1. MnO4V [#63]: GGA-PBEsol density of states within about 0.4 eV of the Fermi level 0.432 states/eV per atom, spin polarisation near the Fermi level -58.05 %, largest spin moment on one atom 1.805 μB